Calculated properties

| crystal | space group | case | theory | remark | result |
|---|---|---|---|---|---|
| Mo$_{3}$Si | Pm$\bar{3}$n, no. 223 | one C atom captured by the Mo monovacancy, 1 Si and 5 Mo around C, counting Mo vacancy formation relative to pure Mo, C supplied by CH$_{4}$ with loss of H$_{2}$ | PBEsol on rescaled r2SCAN geometries | not checked against measurements | solution energy E$_{sol}$ excluding zero-point energy 4.79 eV; ZPE-corrected solution energy (ZPE from r2SCAN) 4.20 eV |
| interstitially incorporated Ru in amorphous La$_{2}$O$_{3}$ | - | q = +4, E$_{F}$ = E$_{g}$/2 above the VBM, average of the lowest-energy sites of all cells | DFT-r2SCAN | not checked against measurements; a learned potential made the glass; the glass settled further in some cells | formation energy in the Ru-rich limit (bulk Ru reference) 1.86 eV |
| Pd2Si | P-62m | Y on Pd's site, the lowest of the inequivalent sites, rich limits set by the pure elements or spontaneous vacancies, ignoring other compounds | RPBE on r2SCAN geometries | not checked against measurements | heat of solution of bulk yttrium at the Pd-rich limit -0.58 eV; heat of solution of bulk yttrium at the Si-rich limit -1.58 eV |
| W$_{2}$C | P$\bar{3}$1m, no. 162 | $\mathrm{Be_{W}}$, rich limits from the elemental reference phases or the onset of spontaneous vacancy formation, neglecting secondary compound phases | PBEsol on r2SCAN geometries | not checked against measurements | heat of solution of bulk beryllium at the W-rich limit 0.86 eV; heat of solution of bulk beryllium at the C-rich limit 0.76 eV |
| interstitially incorporated Pt in amorphous Ni$_{55}$W$_{45}$ | - | largest interstitial voids as initial sites, relaxed, arithmetic mean over sites | DFT-r2SCAN | not checked against measurements; a learned potential made the glass | formation energy in the Pt-rich limit (bulk Pt reference) -0.68 eV |
| interstitially incorporated Rh in amorphous GeSe | - | q = +1, E$_{F}$ = E$_{g}$/2 above the VBM, average of the lowest-energy sites of all cells | DD-PBE0 on r2SCAN geometries | not checked against measurements; a learned potential made the glass | dissolution energy with respect to a free Rh atom -6.01 eV |
| NiSi$_{2}$ | Fm$\bar{3}$m, no. 225 | $\mathrm{Zn_{Ni}}$, rich limits from the elemental reference phases or the onset of spontaneous vacancy formation, neglecting secondary compound phases | RPBE on r2SCAN geometries | not checked against measurements | heat of solution of bulk zinc at the Ni-rich limit 2.92 eV; heat of solution of bulk zinc at the Si-rich limit 1.98 eV |
| RhSi | Pnma | interstitial In | optB86b-vdW on r2SCAN geometries | not checked against measurements; it pushes an atom of Si off its site | In defect formation energy (reference: elemental bulk In) 3.66 eV |
| ZrB2 | P6/mmm | O trapped at a vacancy of B, O next to 1 B, including the vacancy's formation, O taken from H2O with release of H2, removed B referred to the pure element | PBEsol on rescaled r2SCAN geometries | not checked against measurements | solution energy E$_{sol}$ excluding zero-point energy 4.11 eV; ZPE-corrected solution energy (ZPE from r2SCAN) 3.90 eV |
| Ti$_{3}$SiC$_{2}$ | P6$_{3}$/mmc, no. 194 | $\mathrm{Ag_{Ti}}$, energetically preferred site among the inequivalent ones | RPBE on r2SCAN geometries | not checked against measurements | solution energy of Ag relative to bulk Ag and bulk Ti 4.39 eV |
| one Ag interstitial in FSG (SiOF) with 7% F | - | q = -1, E$_{F}$ = E$_{g}$/2 above the VBM, average of the lowest-energy sites of all cells | DD-PBE0 on r2SCAN geometries | not checked against measurements; the glass is a bond-switching model | dissolution energy with respect to a free Ag atom 3.44 eV |
| Ir_i in a-SiOCN:H (11% H) | - | q = +2, E$_{F}$ = E$_{g}$/2 above the VBM, average of the lowest-energy sites of all cells | DD-PBE0 on r2SCAN geometries | not checked against measurements; the glass is a bond-switching model | dissolution energy with respect to a free Ir atom -0.48 eV |
| TiSi$_{2}$ | Cmcm, no. 63 | $\mathrm{Ta_{Si}}$, most favorable crystallographically distinct site, rich conditions limited only by the pure elements or spontaneous vacancies, no other intermetallics or compounds included | PBEsol on r2SCAN geometries | not checked against measurements | heat of solution of bulk tantalum at the Ti-rich limit 0.40 eV; heat of solution of bulk tantalum at the Si-rich limit 1.41 eV |
| Ti2CN | I41/amd | Ge on N's site, an ordered alloy | PBEsol on r2SCAN geometries | not checked against measurements | E$_{sol}$(Ge) vs. bulk Ge and N$_{2}$ 6.32 eV |
| interstitially incorporated La in amorphous La$_{2}$Si$_{2}$O$_{7}$ | - | q = +2, E$_{F}$ = E$_{g}$/2 above the VBM, average of the lowest-energy sites of all cells | PBEsol on r2SCAN geometries | not checked against measurements; a learned potential made the glass; charge or spin leaves the guest in some cells | formation energy in the La-rich limit (bulk La reference) -2.84 eV; dissolution energy with respect to a free La atom -7.58 eV |
| interstitially incorporated Ga in amorphous Ni$_{55}$W$_{45}$ | - | largest interstitial voids as initial sites, relaxed, arithmetic mean over sites | RPBE on r2SCAN geometries | not checked against measurements; a learned potential made the glass | formation energy in the Ga-rich limit (bulk Ga reference) -0.23 eV |
| interstitially incorporated La in amorphous ZrB$_{2}$ | - | largest interstitial voids as initial sites, relaxed, arithmetic mean over sites | DFT-r2SCAN | not checked against measurements; a learned potential made the glass | formation energy in the La-rich limit (bulk La reference) 2.06 eV |
| Ta$_{5}$N$_{6}$ | P6$_{3}$/mcm, no. 193 | $\mathrm{O_{i}}$, energetically most favorable site, O supplied by H$_{2}$O precursor, H$_{2}$ given off | RPBE on rescaled r2SCAN geometries | not checked against measurements; the real crystal is probably full of vacancies, unlike this ideal one | solution energy E$_{sol}$ excluding zero-point energy 3.51 eV; ZPE-corrected solution energy (ZPE from r2SCAN) 3.33 eV |
| Ta$_{4}$N$_{5}$ | I4/m, no. 87 | $\mathrm{Mn_{i}}$ | PBEsol on r2SCAN geometries | not checked against measurements | Mn defect formation energy (reference: elemental bulk Mn) 1.70 eV |
| TaB$_{2}$ | P6/mmm, no. 191 | $\mathrm{Y_{Ta}}$ | optB86b-vdW on r2SCAN geometries | not checked against measurements | solution energy of Y relative to bulk Y and bulk Ta -0.40 eV |
| Ta$_{2}$AlC | P6$_{3}$/mmc, no. 194 | $\mathrm{Ni_{Al}}$ | DFT-r2SCAN | not checked against measurements | solution energy of Ni relative to bulk Ni and bulk Al 0.98 eV |
| RhAl | Pm$\bar{3}$m, no. 221 | $\mathrm{Ca_{Rh}}$ | optB86b-vdW on r2SCAN geometries | not checked against measurements; may not be converged with the cell's size | solution energy of Ca relative to bulk Ca and bulk Rh 3.84 eV |
| V$_{2}$AlC | P6$_{3}$/mmc, no. 194 | $\mathrm{In_{V}}$ | optB86b-vdW on r2SCAN geometries | not checked against measurements | solution energy of In relative to bulk In and bulk V 3.99 eV |
| Ti | P6$_{3}$/mmc, no. 194 | $\mathrm{Ir_{i}}$ | RPBE on r2SCAN geometries | not checked against measurements | Ir defect formation energy (reference: elemental bulk Ir) 0.41 eV |